First-principles data

| compound | symmetry | case | method | remark | result |
|---|---|---|---|---|---|
| orthorhombic NiB | Pnma | (110) facet, 7.8 Å slab | r2SCAN | - | electronic DOS in a window of about ±0.2 eV centered on the Fermi energy 0.378 states/eV per atom |
| tetragonal Y5InSe4 | I4/m | (110) facet, 12.9 Å slab | r²SCAN+D3(BJ)-ATM | - | work function φ 2.44 eV |
| CoPtNi2 | I4/mmm | (100) surface, 5.4 Å film | PBEsol | - | calculated band gap 0.00 eV |
| tetragonal MnFePt2Ni12 | P4/mmm | neutral Ni vacancy (V_Ni) (next to 2 Fe, 8 Ni and 2 Pt), 32-site supercell | r2SCAN | doubtful: the average over energy may be far from the value at the Fermi level itself, and can even change the other way | DOS spin polarization near EF -62.98 % |
| tetragonal PbTe2 | I4/mcm | Br substituting for Te (Br_Te), substitution level 1/16 | r2SCAN | - | energy of substitution -0.52 eV |
| orthorhombic Ru5PdGa6 | Immm | (001) facet, 6.4 Å slab | PBEsol | doubtful | electronic DOS in a window of about ±0.2 eV centered on the Fermi energy 1.076 states/eV per atom |
| GdPd2SiGe | Cmcm | - | BEEF-vdW | - | magnetization M 1.40 μB/atom |
| CrRhPt14 | P4/mmm | Ni substituting for Pt (site 5 of 5), 1 in 28 | vdW-DF2 | - | electronic DOS in a window of about ±0.4 eV centered on the Fermi energy 1.413 states/eV per atom; DOS spin polarization near EF 5.22 %; max. atomic spin moment ms 2.273 Bohr magnetons |
| cubic NiCuTe | F-43m | neutral Te vacancy (V_Te), 24-site supercell | PBEsol | - | electronic DOS in a window of about ±0.4 eV centered on the Fermi energy 0.549 states/eV per atom |
| WSSe | Pnma | sheet, 1 layer | HSE06+D3(BJ) | - | me* 0.28 m₀ |
| tetragonal Pd15PtGe8Si8 | I4mm | - | r²SCAN+D3(BJ) | - | electronic DOS in a window of about ±0.4 eV centered on the Fermi energy 0.253 states/eV per atom |
| tetragonal FeCoNi4S8 | I-4m2 | neutral interstitial Co (Co_i), 28-atom cell, chemical potentials of the pure elements | PBEsol | - | defect formation enthalpy ΔHf 0.11 eV |
| orthorhombic Sr2La2O5 | Cmce | - | MACE-MPA-0 (machine-learned potential) | - | V/N 16.2 Å^3/atom |
| cubic NiAl12 | Im-3 | (001) facet, 11.2 Å slab | r2SCAN | - | mean nearest-neighbour distance 2.648 Å; height difference between the highest and lowest nuclei in the film 10.21 Å; smallest interatomic separation 2.521 Å |
| trigonal Sc2Ir3Ga | P-3m1 | (10-10) facet, 7.6 Å slab | PET-MAD-S 1.6 (machine-learned potential) | - | specific surface energy 2.32 J/m² |
| orthorhombic Pu2RuOsB8 | Amm2 | - | r2SCAN | not the ground state | electronic DOS in a window of about ±0.4 eV centered on the Fermi energy 0.401 states/eV per atom; DOS spin polarization near EF 49.78 %; max. atomic spin moment ms 4.679 Bohr magnetons; enthalpy of mixing ΔH_mix from the Cmmm end members PuOsB4 and PuRuB4 -1.194 meV/atom |
| tetragonal Cs2NaNbOF5 | I4mm | Ta substituting for Nb (Ta_Nb), substitution level 1/4 | r2SCAN | doubtful: two programs disagree under PBEsol | length of lattice vector c 8.740 Å; mean separation between the doped site and its nearest neighbour (NN) 1.783 Å |
| rhombohedral Hf3S3Se2Te | R3 | ultrathin sheet, 2-layer stack | r²SCAN+D3(BJ) | - | cleavage energy Ecl 0.33 J/m² |
| CuSO4 | P21/m | sheet, 2 layers | HSE06+D3(BJ) | not the ground state | max. atomic spin moment ms 0.752 Bohr magnetons |
| monoclinic VSCl | C2/m | ultrathin sheet, 2-layer stack | rVV10 | - | electronic DOS in a window of about ±0.2 eV centered on the Fermi energy 0.505 states/eV per atom; DOS spin polarization near EF -36.69 %; max. atomic spin moment ms 0.467 Bohr magnetons |
| monoclinic NbPdTe2 | P2_1/c | ultrathin sheet, 1 monolayer | rVV10 | - | electronic DOS in a window of about ±0.2 eV centered on the Fermi energy 0.573 states/eV per atom |
| triclinic Ga4AlP2As3 | P1 | neutral P vacancy (V_P) (next to 4 Ga), 30-atom cell, chemical potentials of the pure elements | mBEEF | doubtful: it includes the strain energy of another functional's geometry | defect formation enthalpy ΔHf 3.83 eV |
| orthorhombic Sc2PtNiZn4 | Amm2 | - | r2SCAN | - | enthalpy of formation -0.56 eV/atom |
| orthorhombic Mo2S3Te | Pmc2_1 | ultrathin sheet, 2-layer stack | r²SCAN+rVV10 | - | calculated minimum direct band gap 0.688 eV |
| tetragonal Sr4Bi2Sb | I-42d | neutral interstitial Sr (Sr_i), 28-atom cell, chemical potentials of the pure elements | PET-MAD-S 1.6 (machine-learned potential) | - | defect formation enthalpy ΔHf 0.00 eV |
| orthorhombic LaPdGe2 | Cmcm | (001) facet, 4.4 Å slab | PET-MAD-S 1.6 (machine-learned potential) | - | specific surface energy 0.97 J/m² |
| triclinic Ta3WTi2C6 | P-1 | neutral Ta vacancy (V_Ta) (site 1 of 2), 24-site supercell | r²SCAN+D3(BJ)-ATM | - | electronic DOS in a window of about ±0.4 eV centered on the Fermi energy 0.261 states/eV per atom |
| cubic Li3BaTa4O12 | Im-3 | neutral Ta antisite on the Li site (Ta_Li), 40-atom cell, chemical potentials of the pure elements | TM | doubtful: it includes the strain energy of another functional's geometry | defect formation enthalpy ΔHf 4.56 eV |
| tetragonal CeOsSi3 | I4mm | (100) facet, 8.3 Å slab | mBEEF | - | electronic DOS in a window of about ±0.2 eV centered on the Fermi energy 0.940 states/eV per atom |
| SbAlTe3 | P21/m | (010) surface, 4.0 Å film | SCAN | - | VBM depth below vacuum 5.64 eV |
| hexagonal V4InC2As | P-6m2 | (11-20) facet, 4.5 Å slab | PBEsol+DMFT | - | highest long-lived on-site d-electron moment in the paramagnetic (PM) phase 0.257 Bohr magnetons; largest instantaneous d-shell moment m_inst 1.827 Bohr magnetons; quasiparticle mass enhancement 1.219 |
| Cs2LiTlCl6 | Fm-3m | neutral Cs vacancy, 30-atom cell | r2SCAN | - | mean radial displacement of the defect's first coordination shell (positive outward) 0.034 Å; largest displacement of a host atom 0.122 Å |